RuAl (CsCl prototype), Σ5 (310)[001] symmetric tilt GB, Mg on Al site, substituting for Al 2.6 Å from the boundary plane, one solute atom per 0.84 nm²
functional: r2SCAN
remark: not checked against measurements
solute segregation energy, referenced to a substitutional site in bulk RuAl (negative values favour segregation): -0.26 eV